compound  symmetry  case  theory  theoretical band gap [eV]  experiment
wurtzite AlAs  P63mc  -  evGW0  2.8  AlAs (F-43m): band gap = 2.17 eV (300 K, indirect)
GaGeSe  R-3m  -  DFT-HSE06  1.0  -
MgCuAl4  P4/mmm  nonmagnetic calculation  DFT-r2SCAN  0.0  -
Mg4As2O  Fd-3m  -  DFT-r2SCAN  0.0  -